Simulation summary

compound  symmetry  functional  remark  energy relative to the composition-weighted average of Pd2ZnSi2 and Ag2ZnSi2 in their C2/m forms [meV per atom]
Zn2PdAg3Si4  C2  DFT-r2SCAN  doubtful: the cell and its end members may not have kept one structure  -4.499